Calculations on Mg on Hf's site next to Ti on Hf's site in monoclinic HfO2 [P21/c] (charge -1, spin 1/2, about C1 symmetry, nucleus: O with 3 Hf at 2.03 to 2.16 Å, 2.9 Å from the atom with the most spin) with r²SCAN on HSE06 geometries (remark: this charge is never the stable one; in a test radical the isotropic part was over 25% off the all-electron value) yield an isotropic ¹⁷O HFCC of -5.72 MHz and an axial component of the ¹⁷O hyperfine tensor, (A∥ − A_iso)/2 of -5.88 MHz. Calculations on an H atom (of a hydroxyl; nearest O at 1.002 and 1.68 Å; its O has Ga at 1.88 Å (which has 5 O), Zn at 1.96 Å (4 O)) at interstitial H (charge +1; as a hydroxyl; nearest metals Zn at 2.3 Å, Ga at 2.3 Å, Zn at 2.8 Å, Ga at 2.9 Å and Ga at 3.0 Å) in amorphous In-Ga-Zn oxide (In:Ga:Zn = 1:3:2) with HSE06 on r²SCAN geometries (remark: such values missed their lab check, which had only other elements; a learned potential made the glass; includes a lasting rearrangement of the glass) yield a nuclear quadrupole coupling constant C_Q of ²H of 0.189 MHz and an EFG asymmetry parameter η of 0.12.